Simulation summary

* ordered AlAs<sub>0.25</sub>Sb<sub>0.75</sub> [Pmm2, no. 25], on the lattice of Ga4AsSb3: r²SCAN ⟨d<sub>NN</sub>⟩ 2.560 Å, mean Al-site bond distance (CN = 4) 2.607 Å
* In2Ga2PAs3 [R3m], +3% biaxial strain in the (10-10) plane: PBEsol strain energy 16.24 meV atom⁻¹, average of the two in-plane principal stresses (tension taken as positive) 3.409 GPa
* TaV<sub>2</sub>Ru<sub>3</sub>Co<sub>3</sub>Pt<sub>3</sub> [P-1, no. 2]: r²SCAN+rVV10 mean atomic volume 13.1 Å3/atom
* KBe<sub>2</sub>BO<sub>3</sub>F<sub>2</sub> [R32, no. 155]: HSE06+BSE E<sub>b</sub> (lowest direct exciton) 1.360 eV, n<sub>BSE</sub>(589 nm) 1.552 [experimental value: refractive index = 1.487 (at 400 nm, in the basal plane)]
* ScTaN<sub>2</sub>O [Ima2, no. 46]: HSE06 theoretical VBM–CBM gap 1.86 eV
* Cd<sub>4</sub>Zn<sub>3</sub>S<sub>6</sub>Se [R3m, no. 160], -1% biaxial strain in the (0001) plane: HSE06 a-axis length 3.993 Å, lattice constant c 70.57 Å, calculated density 4.688 g/cm^3, ⟨d<sub>NN</sub>⟩ 2.438 Å, min. Se–1NN distance 2.454 Å, longest center-to-vertex distance in the Se coordination polyhedron 2.583 Å
* Ta<sub>4</sub>CN [C2/m, no. 12]: r²SCAN a-axis length 11.16 Å, b-axis lattice constant 3.100 Å, lattice constant c 5.369 Å, calculated density 15.29 g/cm^3, ⟨d<sub>NN</sub>⟩ 2.176 Å, angle β between the conventional lattice vectors a and c 118.7 degrees
* neodymium lead nitride Nd3PbN [Pm-3m, cubic]: LDA+U theoretical VBM–CBM gap 0.00 eV